First-principles data

monoclinic hafnium dioxide (#14), F-Ti pair (FO–TiHf), ground-state configuration in each charge state by DFT-r2SCAN (remark: the supercell may bias an open shell's anisotropy; not checked against measurements) -> lowest eigenvalue of the elastic dipole tensor in charge state 0 (positive for lattice expansion) -6.0 eV, middle principal value of the elastic dipole tensor Pij at q = 0 (positive = expands the crystal) -2.7 eV, maximum eigenvalue of the elastic dipole tensor Pij for q = 0 (positive = expansive) 0.1 eV
α-Al2O3 (R-3c), Mg on Al's site next to a vacancy of O, in its lowest form at each charge by DD-r2SCAN (remark: the supercell may bias an open shell's anisotropy; not checked against measurements) -> lowest eigenvalue of the elastic dipole tensor in charge state 0 (positive for lattice expansion) 3.7 eV, middle principal value of the elastic dipole tensor Pij at q = 0 (positive = expands the crystal) 5.1 eV, maximum eigenvalue of the elastic dipole tensor Pij for q = 0 (positive = expansive) 8.4 eV
4H-carborundum (#186), B-B pair (BC–BC), ground-state configuration in each charge state by DFT-r2SCAN (remark: not checked against measurements) -> minimum principal component of the elastic dipole tensor, charge state -1, Fermi level at the valence band maximum (positive for expansion) 4.1 eV, P2 (principal elastic dipole components ordered P1 ≤ P2 ≤ P3, positive = expansive), q = -1, EF = E_VBM 16.6 eV, largest principal value of the elastic dipole tensor in charge state -1 with the Fermi level at the VBM (positive for lattice expansion) 20.6 eV
wurtzite aluminium nitride (#186), Be substitutional on Al (BeAl), ground-state configuration in each charge state by DFT-r2SCAN (remark: not checked against measurements) -> minimum principal component of the elastic dipole tensor, charge state -1, Fermi level at the valence band maximum (positive for expansion) -10.9 eV, P2 (principal elastic dipole components ordered P1 ≤ P2 ≤ P3, positive = expansive), q = -1, EF = E_VBM -1.8 eV, largest principal value of the elastic dipole tensor in charge state -1 with the Fermi level at the VBM (positive for lattice expansion) -1.8 eV
β-Ga2O3 (C2/m), interstitial Pt, in the lowest form on its migration path by DFT-PBEsol (remark: not checked against measurements) -> lowest eigenvalue of the elastic dipole tensor in charge state 0 (positive for lattice expansion) 14.7 eV, middle principal value of the elastic dipole tensor Pij at q = 0 (positive = expands the crystal) 19.9 eV, maximum eigenvalue of the elastic dipole tensor Pij for q = 0 (positive = expansive) 25.9 eV
diamond cubic elemental silicon, substitutional Tl impurity (TlSi), ground-state configuration in each charge state by DFT-HSE06 -> lowest eigenvalue of the elastic dipole tensor in charge state 0 (positive for lattice expansion) 2.9 eV, middle principal value of the elastic dipole tensor Pij at q = 0 (positive = expands the crystal) 10.1 eV, maximum eigenvalue of the elastic dipole tensor Pij for q = 0 (positive = expansive) 10.1 eV
HfZrO4 (Pc), interstitial Ti, an ordered alloy, in the lowest form on its migration path by DFT-r2SCAN (remark: depends on the cell's size; a rival form or path lies close; the supercell may bias an open shell's anisotropy; not checked against measurements) -> minimum principal component of the elastic dipole tensor, charge state +2, Fermi level at the valence band maximum (positive for expansion) 18.9 eV, P2 (principal elastic dipole components ordered P1 ≤ P2 ≤ P3, positive = expansive), q = +2, EF = E_VBM 19.7 eV, largest principal value of the elastic dipole tensor in charge state +2 with the Fermi level at the VBM (positive for lattice expansion) 30.4 eV
beta-trisilicon tetranitride, C-H pair (C_N–H_i), ground-state configuration in each charge state by DD-r2SCAN (remark: not checked against measurements) -> lowest eigenvalue of the elastic dipole tensor in charge state 0 (positive for lattice expansion) 2.7 eV, middle principal value of the elastic dipole tensor Pij at q = 0 (positive = expands the crystal) 8.0 eV, maximum eigenvalue of the elastic dipole tensor Pij for q = 0 (positive = expansive) 10.6 eV
monoclinic ZrO2 (P21/c), Cl on O's site next to N on O's site, in its lowest form at each charge by DFT-HSE06 (remark: the supercell may bias an open shell's anisotropy; unreliable, as a carrier is only weakly bound; not checked against measurements) -> minimum principal component of the elastic dipole tensor, charge state -1, Fermi level at the valence band maximum (positive for expansion) 1.1 eV, P2 (principal elastic dipole components ordered P1 ≤ P2 ≤ P3, positive = expansive), q = -1, EF = E_VBM 9.8 eV, largest principal value of the elastic dipole tensor in charge state -1 with the Fermi level at the VBM (positive for lattice expansion) 22.3 eV
wurtzite GaN (P63mc), Tc on Ga's site, in its lowest form at each charge by DFT-HSE06 (remark: not checked against measurements) -> lowest eigenvalue of the elastic dipole tensor in charge state 0 (positive for lattice expansion) 2.9 eV, middle principal value of the elastic dipole tensor Pij at q = 0 (positive = expands the crystal) 5.5 eV, maximum eigenvalue of the elastic dipole tensor Pij for q = 0 (positive = expansive) 5.5 eV
rutile stannic oxide, N-N pair (NO–NO), ground-state configuration in each charge state by DD-r2SCAN (remark: the supercell may bias an open shell's anisotropy; not checked against measurements) -> minimum principal component of the elastic dipole tensor, charge state -1, Fermi level at the valence band maximum (positive for expansion) 7.6 eV, P2 (principal elastic dipole components ordered P1 ≤ P2 ≤ P3, positive = expansive), q = -1, EF = E_VBM 9.3 eV, largest principal value of the elastic dipole tensor in charge state -1 with the Fermi level at the VBM (positive for lattice expansion) 9.6 eV
zinc-blende SiGe (F-43m), interstitial F, an ordered alloy, in the lowest form on its migration path by DFT-PBEsol (remark: not checked against measurements) -> minimum principal component of the elastic dipole tensor, charge state -1, Fermi level at the valence band maximum (positive for expansion) 1.4 eV, P2 (principal elastic dipole components ordered P1 ≤ P2 ≤ P3, positive = expansive), q = -1, EF = E_VBM 3.5 eV, largest principal value of the elastic dipole tensor in charge state -1 with the Fermi level at the VBM (positive for lattice expansion) 3.5 eV
InGaZnO4 (P2/m), vacancy of Ga next to a vacancy of O, with its cations ordered, in its lowest form at each charge by DFT-r2SCAN (remark: not checked against measurements) -> minimum principal component of the elastic dipole tensor, charge state -1, Fermi level at the valence band maximum (positive for expansion) -2.9 eV, P2 (principal elastic dipole components ordered P1 ≤ P2 ≤ P3, positive = expansive), q = -1, EF = E_VBM 6.4 eV, largest principal value of the elastic dipole tensor in charge state -1 with the Fermi level at the VBM (positive for lattice expansion) 7.8 eV
bixbyite indium sesquioxide, F interstitial (F_i), ground-state configuration in each charge state by HSEsol (remark: the same atoms are lower as another defect; the supercell may bias an open shell's anisotropy; not checked against measurements) -> minimum principal component of the elastic dipole tensor, charge state +1, Fermi level at the valence band maximum (positive for expansion) 4.3 eV, P2 (principal elastic dipole components ordered P1 ≤ P2 ≤ P3, positive = expansive), q = +1, EF = E_VBM 10.1 eV, largest principal value of the elastic dipole tensor in charge state +1 with the Fermi level at the VBM (positive for lattice expansion) 15.1 eV
C (Fd-3m), N on C's site next to a vacancy of C, in its lowest form at each charge by DFT-r2SCAN -> minimum principal component of the elastic dipole tensor, charge state +1, Fermi level at the valence band maximum (positive for expansion) -7.0 eV, P2 (principal elastic dipole components ordered P1 ≤ P2 ≤ P3, positive = expansive), q = +1, EF = E_VBM -7.0 eV, largest principal value of the elastic dipole tensor in charge state +1 with the Fermi level at the VBM (positive for lattice expansion) 11.9 eV